Calculations on the (11-20) surface of Ni3Ru5 [P-6m2] (4.0 Å film) with r2SCAN+rVV10 (remark: doubtful: it includes the strain energy of another functional's geometry) yield a specific surface energy of 3.3 J m⁻².
Calculations on Se substituting for As (next to 4 Ga) in Ga4BAs5 [I-4] (1 in 15) with TM (remark: doubtful: it includes the strain energy of another functional's geometry) yield a substitutional energy of 0.8 eV.
With HSE, we obtain for Cu2ZnSiS3Te [Cm] a formation enthalpy of -0.6 eV/atom.
Calculations on the Hf_{Ta} defect (site 2 of 2) in Ta2TiZrSi8 [Pmm2] (1 in 8) with r2SCAN+SOC yield a DOS within ~0.4 eV of EF of 0.366 states/eV per atom.
With sX-LDA, we obtain for the (010) surface of CsHgFCl2 [P21/m] (11.2 Å film) (remark: doubtful: it includes the strain energy of another functional's geometry) a specific surface energy of 0.2 J m⁻².
With HSE, we obtain for BiZn3Y3Cs3Se8 [Cmcm] (far pair) a calculated E_gap (HOMO-LUMO) of 0.000 eV.
Calculations on the (11-20) surface of Sr2P [R-3m] (4.5 Å film) with r²SCAN yield a ⟨dNN⟩ of 2.862 Å, a distance between the top and bottom atomic planes of the slab of 1.770 Å and a minimum atomic pair distance r_min of 2.862 Å.
Calculations on the W_{La} defect in rhombohedral perovskite GaLaO3 (1 in 6) with r²SCAN (remark: doubtful) yield a max. atomic spin moment ms of 1.721 μ_B.
Calculations on the I_{Te} defect in ordered ZnSe0.75Te0.25 [Pmm2] (1 in 4) with DFT-LDA yield a calculated widest band gap in the vicinity of the Fermi level of 0.873 eV and a calculated E_gap (HOMO-LUMO) of 0.000 eV.
With SevenNet-l3i5 (machine-learned potential), we obtain for CaTlSbCl6 [P312] a single-crystal elastic constant C44 of 3.60 GPa, a VRH Poisson's ratio of 0.374, an aggregate compressional wave velocity VP of 2.312 km/s, a vt (polycrystal) of 1.038 km/s and a θD from elastic constants of 107.4 K.
With r²SCAN, we obtain for the (110) surface of Co2PtCu2 [Immm] (4.2 Å film) a magnetization M of 0.8 μB per atom.
Calculations on the V_{Hg}^0 defect (next to 3 S and 1 Se) in Hg3S2Se [Cm] (36-atom cell, from the pure elements) with DFT-LDA (remark: doubtful: it includes the strain energy of another functional's geometry) yield a defect formation energy of 2.6 eV.
Calculations on the (11-20) surface of NaLi4NBr2 [R-3m] (9.5 Å film) with r2SCAN+D3(BJ)-ATM yield an EA of 1.8 eV.
Experimentally, undoped ZrBaO3 (cubic perovskite, Pm-3m) has a band gap of 5.3 eV. With r²SCAN, we obtain for the Ta_{Zr} defect in ZrBaO3 [I4/mcm] (1 in 8) a calculated widest band gap in the vicinity of the Fermi level of 3.546 eV and a calculated E_gap (HOMO-LUMO) of 0.000 eV.
Calculations on the (11-20) surface of LaAuAs [P63/mmc] (8.8 Å film) with GGA-PBEsol yield a specific surface energy of 1.0 J m⁻².
Calculations on the Cd_{Al} defect in Al2Rh6B [Fm-3m] (1 in 8) with r²SCAN yield a substitutional energy of 1.8 eV.